Computed values

Calculations on Sc2TeO6 (#150) with DFT (r2SCAN) (remark: signs depend on the cell's orientation) yield a piezoelectric coefficient d11 of 1.1 pC/N and a piezoelectric coefficient d14 of 0.3 pC/N.

With r²SCAN+rVV10 and r²SCAN, we obtain for AlBi3S6 (#36) (remark: signs depend on the cell's orientation) a piezoelectric coefficient d15 of -76.5 pC/N, a piezoelectric coefficient d24 of -45.4 pC/N, a piezoelectric coefficient d31 of -21.3 pC/N, a piezoelectric coefficient d32 of -20.9 pC/N and a piezoelectric coefficient d33 of 26.0 pC/N.

With r²SCAN+U and HSE06, we obtain for FeTa3P6O24 (#146) (remark: signs depend on the cell's orientation) a piezoelectric coefficient d11 of 0.1 pC/N, a piezoelectric coefficient d14 of 0.9 pC/N, a piezoelectric coefficient d15 of 0.7 pC/N, a piezoelectric coefficient d22 of 0.4 pC/N, a piezoelectric coefficient d31 of 0.9 pC/N and a piezoelectric coefficient d33 of -1.9 pC/N.

With DFT (r2SCAN), we obtain for AlZn2AgS4 (#121) (remark: signs depend on the cell's orientation) a piezoelectric coefficient d14 of -5.2 pC/N and a piezoelectric coefficient d36 of -2.6 pC/N.

Calculations on BeCd3Se4 (#215) with r²SCAN+rVV10 and r²SCAN (remark: signs depend on the cell's orientation) yield a piezoelectric coefficient d14 of 5.7 pC/N.

Calculations on Al7GaN8 (#8) with DFT (r2SCAN) (remark: signs depend on the cell's orientation) yield a piezoelectric coefficient d31 of 0.0 pC/N, a piezoelectric coefficient d32 of 0.0 pC/N, a piezoelectric coefficient d33 of 0.0 pC/N and a piezoelectric coefficient d35 of 2.6 pC/N.

Calculations on YScO4 (#8) with DFT (r2SCAN) (remark: signs depend on the cell's orientation) yield a piezoelectric coefficient d11 of 5.5 pC/N, a piezoelectric coefficient d12 of -5.6 pC/N, a piezoelectric coefficient d13 of 0.6 pC/N, a piezoelectric coefficient d15 of 5.1 pC/N, a piezoelectric coefficient d24 of -0.7 pC/N and a piezoelectric coefficient d26 of -4.5 pC/N.

With r²SCAN+U and HSE06, we obtain for CrCo3Se4 (#215) (remark: signs depend on the cell's orientation) a piezoelectric coefficient d31 of -2.0 pC/N, a piezoelectric coefficient d32 of 3.4 pC/N, a piezoelectric coefficient d33 of 2.2 pC/N and a piezoelectric coefficient d35 of 13.6 pC/N.